{"compound": "hydroxylated m-HfO2(-111) surface with terminal OH, bridging OH and H2O coverages of 2.3, 2.3 and 2.3 nm⁻²", "system": "Si atom (in Cl4Si2; bonded to Cl and Si, and to 2 O of the surface) of reacted Si2Cl6 (split into Cl4Si2 (on O) and 2 × Cl (on Hf)), adsorbed at an areal density of 0.76/nm²", "method": "r²SCAN+rVV10", "remark": "other products may be lower", "bond length Si-Cl [Å]": 2.07, "bond length Si-Si [Å]": 2.37, "shortest bond length Si-O (to the surface) [Å]": 1.66, "longest bond length Si-O (to the surface) [Å]": 1.74, "height above the adsorbate-free surface's top heavy atom [Å]": 0.4}